DFT results

* O(2×2)/Ru(0001) surface with hcp-site O at 1/4 ML coverage, C atom (in C6H6, which has no bond to the surface; bonded to H and 2 C; one of 6 alike) of reacted Mo(C6H6)2 (split into C6H6Mo (on O and Ru) and C6H6 (with no bond to the surface)), surface coverage 0.99 nm⁻²: PBEsol ΔSCF on r²SCAN+rVV10 geometries (remark: not checked against measurements; other products may be lower; a charge-transfer final state, so the main line may lie higher) core-level C 1s binding-energy shift (relative to C bonded to H, 2 C and Mo in gaseous Mo(C6H6)2, after adding the adsorbate-free surface's work function) -0.39 eV
* bare TiN (100) substrate, C atom (bonded to 3 H and Pt; one of 3 alike) of intact adsorbed Pt(MeCp)Me3, surface coverage 0.86 nm⁻²: RPBE ΔSCF on r²SCAN+rVV10 geometries (remark: not checked against measurements; partly dissociated, with a bond stretched by over 18%) C 1s CLS vs. C bonded to 3 H and Pt in gaseous (CH3C5H4)Pt(CH3)3, aligned to the vacuum level by adding the adsorbate-free slab's work function -2.67 eV